According to rev-vdW-DF2, the reaction cyclo[C(CHCH3)CHCHCHCHCH]* + O* → cyclo[C(CHCH2)CHCHCHCHCH]* + OH* on Ru(0001) (remark: this method missed its lab check) has an activation energy relative to the separately adsorbed reactants of 1.54 eV.

According to RPBE//rev-vdW-DF2, the surface step CH₃OH* + I* → CH₃O* + HI* on the (321) face of molybdenum has an activation energy relative to the separately adsorbed reactants of 1.08 eV.

At the RPBE//rev-vdW-DF2 level, the reaction NH3* + F* → NH2* + HF* on Si-terminated C49-TiSi2(021) (axes a < c < b) shows an activation energy relative to the separately adsorbed reactants of 0.77 eV.

According to RPBE//rev-vdW-DF2, the reaction Rh(CH₂CHCH₂)* + O* → Rh* + CH₂CHCH₂O* on Rh(111) (remark: the saddle is only one stage's, and another may be higher; DFT didn't follow the whole path) has an activation energy relative to the separately adsorbed reactants of 2.12 eV.

At the RPBE//rev-vdW-DF2 level, the surface reaction between Al(CH₃)₂* and WO₂Cl₂* giving Al(CH₃)₂Cl* and WO₂Cl* on tungsten (110) (remark: a pose with a barely broken bond is lower; only an estimate, as no saddle converged) shows an activation energy relative to the separately adsorbed reactants of 0.17 eV.

At the r²SCAN+rVV10//rev-vdW-DF2 level, the elementary step Al(C₂H₅)₃* + ScBr₃* → Al(C₂H₅)₃Br* + ScBr₂* on Al/Sc-terminated Al₃Sc(111) (remark: the same calculation in rev-vdW-DF2 missed its lab check; the saddle is only one stage's, and another may be higher; DFT didn't follow the whole path) shows an activation energy relative to the separately adsorbed reactants of 1.49 eV.

According to rev-vdW-DF2, the surface step CH₃NCHO* + O* → CH₃NCO* + OH* on the (111) face of copper (remark: this method missed its lab check) has an activation energy relative to the separately adsorbed reactants of 1.57 eV.

At the r²SCAN+rVV10//rev-vdW-DF2 level, the reaction Ir(acac)2* + O* → Ir(acac)* + CH3C(O)2CHC(CH3)O* on Ir(211) (acac: acetylacetonate) (remark: the same calculation in rev-vdW-DF2 missed its lab check; the barrier may be far too high, as the path may not begin at the reactant's lowest pose) shows an activation energy relative to the separately adsorbed reactants of 2.34 eV.

At the rev-vdW-DF2 level, the reaction Ni(Me-amd)2* + H* → Ni(Me-amd)* + HMe-amd* on Ni-terminated δ-Ni2Si(100) (axes b < a < c) (HMe-amd: N,N'-dimethylacetamidine, Me-amd: N,N'-dimethylacetamidinate) (remark: this method missed its lab check; the saddle is only one stage's, and another may be higher; the barrier may be far too high, as the path may not begin at the reactant's lowest pose; DFT didn't follow the whole path) shows an activation energy relative to the separately adsorbed reactants of 0.89 eV.

At the rev-vdW-DF2 level, the reaction NH3* + I* → NH2* + HI* on Al-terminated Al3Ti(110) (remark: this method missed its lab check; a lower minimum lies just before the saddle) shows an activation energy relative to the separately adsorbed reactants of 1.45 eV.

According to r²SCAN+rVV10//rev-vdW-DF2, the β-Mo₂N(001) surface reaction Mo(NH₂)Cl₄(ad) + H(ad) → Mo(NH₂)Cl₃(ad) + HCl(ad) (Mo/N termination) (remark: the same calculation in rev-vdW-DF2 missed its lab check; may include the slab's own magnetism; only an estimate, as no saddle converged) has an activation energy relative to the separately adsorbed reactants of 1.99 eV.

At the optB88-vdW//rev-vdW-DF2 level, Si* + MoBr₄* → SiBr* + MoBr₃* on Si-terminated tetragonal MoSi₂(112) (remark: the same calculation in rev-vdW-DF2 missed its lab check; a lower path, on which other bonds change too, may exist) shows an activation energy relative to the separately adsorbed reactants of 0.88 eV.